DFT results

MnFePtNi5 [P4/mmm] by PBEsol => total magnetic moment per atom 1.21 μB per atom